{"formula": "triclinic MnVO5P", "sg": "P-1", "xc": "r2SCAN+U", "volume [Å³/atom]": 11.5}
{"formula": "rhombohedral Na3Cr3NbS8 (sodium chromium niobium sulfide)", "sg": "R-3m", "xc": "r2SCAN meta-GGA", "site moments (Cr) [μB]": 2.71, "site moments (Nb) [μB]": -0.53}
{"formula": "tetragonal Rh5Mn2SiB2", "sg": "P4/mbm", "xc": "r2SCAN meta-GGA", "formation energy [eV/atom]": -0.66}
{"formula": "monoclinic PbMgAt4", "sg": "C2/m", "xc": "r2SCAN+rVV10", "electron mass (at 2° from c) [m_e]": 0.21, "electron mass (along b) [m_e]": 0.23, "electron mass (at 2° from the normal to the bc plane) [m_e]": 3.2}
{"formula": "monoclinic Rb2AgU3Se8 (rubidium silver uranium selenide)", "sg": "Cm", "xc": "r2SCAN+rVV10", "volume [Å³/atom]": 33.8}
{"formula": "hexagonal intermetallic HfZrCu2Ga2", "sg": "P-6m2", "xc": "r2SCAN meta-GGA", "interband ε2 (3 eV)": 13, "interband ε2 (5 eV)": 11}
{"formula": "monoclinic Cs5Sb2Br12", "sg": "C2/m", "xc": "HSE06 hybrid DFT", "theoretical gap of one spin [eV]": 3.41}
{"formula": "monoclinic Rb2PbCeS4 (rubidium lead cerium sulfide)", "sg": "P2/m", "xc": "r2SCAN+rVV10 shifted to the HSE06 gap", "theoretical onset above band gap [eV]": 0.37, "onset of direct absorption at 10 per μm [eV]": 2.65, "direct absorption at 589 nm [per μm]": 8.8, "efficiency of an ideal solar cell 0.5 μm thick by direct absorption [%]": 22.4}
{"formula": "rhombohedral Ni2FeTaO6 (nickel iron tantalum oxide)", "sg": "R3", "xc": "r2SCAN+U", "bulk over shear modulus": 2.39, "longitudinal sound speed [km/s]": 6.60, "transverse sound speed [km/s]": 3.42, "mean sound speed [km/s]": 3.83, "Debye temperature [K]": 521, "minimum lattice thermal conductivity [W/(m K)]": 1.6}
{"formula": "triclinic C20H14F4I2N4O2", "sg": "P-1", "xc": "r2SCAN+rVV10", "bulk modulus [GPa]": 14}
{"formula": "tetragonal intermetallic Pd2Pt3Ag", "sg": "P4/mmm", "xc": "r2SCAN meta-GGA", "colour CIELAB (L*)": 88, "colour CIELAB (a*)": 1, "colour CIELAB (b*)": 4, "colour CIELAB (C*)": 5}
{"formula": "Y4Pd3Ga16", "sg": "P4/mmm", "xc": "r2SCAN meta-GGA", "plasma frequency [eV]": 3.64, "rms Fermi velocity [×10⁵ m/s]": 6.47, "resistivity times mean free path [×10⁻¹⁶ Ω m²]": 25.7, "lowest plasma frequency [eV]": 2.40, "highest plasma frequency [eV]": 4.12, "resistivity times mean free path along best axis [×10⁻¹⁶ Ω m²]": 20.6}